According to r²SCAN+D3(BJ), W2HfS5Te (space group P3m1) has a near-Fermi-level density of states (DOS, window half-width ≈ 0.2 eV) of 0.156 states/eV per atom.

At the PBEsol level, ScCoTiSi2 (space group C2/m) (+1% biaxial strain in the (100) plane) shows a near-Fermi-level density of states (DOS, window half-width ≈ 0.2 eV) of 0.629 states/eV per atom, an energy relative to the unstrained structure of 2.436 meV/atom and a mean biaxial stress (tension positive) of 2.743 GPa.

According to TM, Hf₂Zr₆ON (space group Fm3̄m, #225) (uniaxial strain ε = -0.5% along [110]) has a near-Fermi-level density of states (DOS, window half-width ≈ 0.2 eV) of 0.798 states/eV per atom.

At the vdW-DF3-opt2 level, CSn₄ (space group I4₁/amd, #141) (remark: doubtful) shows a near-Fermi-level density of states (DOS, window half-width ≈ 0.2 eV) of 0.307 states/eV per atom.

According to HSE06, CuMo₈ intermetallic (space group I4/mmm, #139) (same cell size and shape as TiMo₈) has a near-Fermi-level density of states (DOS, window half-width ≈ 0.2 eV) of 0.597 states/eV per atom.

According to LDA, Ni2In-type MnNiSi (at p = 6 GPa) has a near-Fermi-level density of states (DOS, window half-width ≈ 0.2 eV) of 0.815 states/eV per atom, a spin polarization around the Fermi energy of -33.52 %, a max. atomic spin moment ms of 1.617 μ_B, a spin-orbit-induced magnetic anisotropy energy (positive for an easy axis) of 0.034 meV/atom, a MAE density (easy axis if positive) of 0.517 MJ/m³ and a mL (most magnetic element) of 0.022 μ_B.

According to LDA, Hf₅IrGa₂ intermetallic (space group I4/mmm, #139) has a near-Fermi-level density of states (DOS, window half-width ≈ 0.2 eV) of 0.803 states/eV per atom.

At the HSE06 level, Rh₂Cu₇ intermetallic (space group Fmmm, #69) shows a near-Fermi-level density of states (DOS, window half-width ≈ 0.2 eV) of 0.437 states/eV per atom.

At the HSE06 level, Sc₄BSb₂ (space group I4/mmm, #139) (-3% (100) biaxial strain) shows a near-Fermi-level density of states (DOS, window half-width ≈ 0.2 eV) of 0.484 states/eV per atom.

According to LDA, Ti₃Cu intermetallic (space group Pm3̄m, #221) has a near-Fermi-level density of states (DOS, window half-width ≈ 0.2 eV) of 1.724 states/eV per atom and an average Fermi velocity of 1.641 10⁵ m/s.

According to v2-sregTM, the vanadium ruthenium germanide V₅RuGe₂ (space group P4̄m2, #115) (uniaxial strain ε = -0.8% along [100]) has a near-Fermi-level density of states (DOS, window half-width ≈ 0.2 eV) of 0.543 states/eV per atom.

At the sX-LDA level, B2 PdCu (space group Pm-3m) shows a near-Fermi-level density of states (DOS, window half-width ≈ 0.2 eV) of 0.152 states/eV per atom and an average Fermi velocity of 13.16 10⁵ m/s.

At the LDA level, TaNbPd (space group P4/nmm) (-4.5% biaxial strain in the (001) plane, other dimensions held) shows a near-Fermi-level density of states (DOS, window half-width ≈ 0.2 eV) of 0.675 states/eV per atom.

According to mBEEF, UCr4C4 (space group I4/m) has a near-Fermi-level density of states (DOS, window half-width ≈ 0.2 eV) of 0.956 states/eV per atom.

According to PBEsol, LaRu₂CP (space group Cmcm, #63) has a near-Fermi-level density of states (DOS, window half-width ≈ 0.2 eV) of 0.350 states/eV per atom.

At the r²SCAN+rVV10 level, Nb₄Mo₃Ir₂ intermetallic (space group P3̄m1, #164) shows a near-Fermi-level density of states (DOS, window half-width ≈ 0.2 eV) of 0.824 states/eV per atom.

According to r²SCAN+rVV10, CaCo2Sn2 (space group I4/mmm) has a near-Fermi-level density of states (DOS, window half-width ≈ 0.2 eV) of 0.465 states/eV per atom.

At the PBEsol level, Cu2In5 (space group C2/m) shows a near-Fermi-level density of states (DOS, window half-width ≈ 0.2 eV) of 0.406 states/eV per atom.

At the LAK level, the titanium zirconium oxide Ti₂Zr₂O (space group P4/mmm, #123) (+0.8% (110) biaxial strain) shows a near-Fermi-level density of states (DOS, window half-width ≈ 0.2 eV) of 0.909 states/eV per atom, an energy relative to the unstrained structure of 1.577 meV/atom and a mean biaxial stress (tension positive) of 2.081 GPa.

According to HSE06, the titanium molybdenum germanide Ti₂MoGe₆ (space group C222, #21) (+1% (001) biaxial strain) has a near-Fermi-level density of states (DOS, window half-width ≈ 0.2 eV) of 0.239 states/eV per atom, an energy relative to the unstrained structure of 3.027 meV/atom and a mean biaxial stress (tension positive) of 3.110 GPa.

At the HSE06 level, NbMo₃Co₃ intermetallic (space group P6̄m2, #187) (uniaxial strain ε = -1.5% along [112̄0]) shows a near-Fermi-level density of states (DOS, window half-width ≈ 0.2 eV) of 0.609 states/eV per atom.

At the rVV10 level, W₂VSe₄Te₂ (space group P3m1, #156) (-2% (0001) biaxial strain) shows a near-Fermi-level density of states (DOS, window half-width ≈ 0.2 eV) of 0.277 states/eV per atom, a spin polarization around the Fermi energy of -38.99 %, a max. atomic spin moment ms of 0.767 μ_B and a mean biaxial stress (tension positive) of -3.127 GPa.

At the r²SCAN+D3(BJ) level, ZrTiSe2Te2 (space group P3m1) (at 4.5 GPa) shows a near-Fermi-level density of states (DOS, window half-width ≈ 0.2 eV) of 0.302 states/eV per atom.

At the HSE12s level, Co₃Pd₄Ni intermetallic (space group Pmm2, #25) (uniaxial strain ε = +1% along [010]) shows a near-Fermi-level density of states (DOS, window half-width ≈ 0.2 eV) of 0.335 states/eV per atom, a spin polarization around the Fermi energy of -38.31 % and a max. atomic spin moment ms of 2.661 μ_B.

According to optPBE-vdW, Hf₃PO (space group Cmcm, #63) (same cell size and shape as Hf₃PN) has a near-Fermi-level density of states (DOS, window half-width ≈ 0.2 eV) of 0.541 states/eV per atom.

At the HSE06 level, IrPt5 (space group C2/m) (at 16 GPa) shows a near-Fermi-level density of states (DOS, window half-width ≈ 0.2 eV) of 0.977 states/eV per atom.

At the OFR2 level, UFeS3 (space group Cmcm) (+2.4% uniaxial strain along [001], other dimensions held) shows a near-Fermi-level density of states (DOS, window half-width ≈ 0.2 eV) of 0.678 states/eV per atom, a spin polarization around the Fermi energy of 97.38 % and a max. atomic spin moment ms of 1.945 μ_B.

At the r²SCAN level, Hf₃Sn intermetallic (space group Pm3̄n, #223) shows a near-Fermi-level density of states (DOS, window half-width ≈ 0.2 eV) of 1.112 states/eV per atom.

According to HSE06, Rh2Mg2Sn (space group P-3m1) (remark: doubtful: the k-mesh, or the interpolation on it, may be too coarse) has a near-Fermi-level density of states (DOS, window half-width ≈ 0.2 eV) of 0.400 states/eV per atom.

According to LDA, VMnCoCu intermetallic (space group Pmmm, #47) (remark: doubtful) has a near-Fermi-level density of states (DOS, window half-width ≈ 0.2 eV) of 0.549 states/eV per atom, an average Fermi velocity of 3.068 10⁵ m/s, a spin polarization around the Fermi energy of -41.74 %, a G_Hill of 113.1 GPa, a Young's modulus E in the Hill approximation of 293.1 GPa and a max. atomic spin moment ms of 1.677 μ_B.

At the r²SCAN level, the vanadium platinum sulfide VPtS₄ (space group P2/m, #10) shows a near-Fermi-level density of states (DOS, window half-width ≈ 0.2 eV) of 0.417 states/eV per atom, a spin polarization around the Fermi energy of 67.31 % and a max. atomic spin moment ms of 1.299 μ_B.

According to r²SCAN, L10 AuCu has a near-Fermi-level density of states (DOS, window half-width ≈ 0.2 eV) of 0.289 states/eV per atom.